Calculated properties

At the PBEsol level, the (001) facet of YNbO₄ [P2/c] (7.9 Å thick) shows an ionization energy of 7.21 eV.